Computed values

[rMS-RPBEl] Y3ScAg2 [P4/mmm], (110) surface, 10.1 Å film (remark: doubtful: it includes the strain energy of another functional's geometry): γ_surf = 0.95 J m⁻²
[HSE06] Ge₄HfN₈Si [#160]: calculated widest DOS gap near the Fermi level EF = 2.764 eV, calculated E_LUMO − E_HOMO = 2.764 eV
[vdW-DF2] AlZnZr₂, (100)-oriented slab, approximately 11 Å in thickness, {110}-oriented in the parent tetragonal frame, gallium in place of the outermost aluminum: work function = 4.05 eV
[HSE06] N₂NaTa [#122], O_N defect, 1 in every 16 substituted: calculated widest DOS gap near the Fermi level EF = 3.344 eV, calculated E_LUMO − E_HOMO = 0.000 eV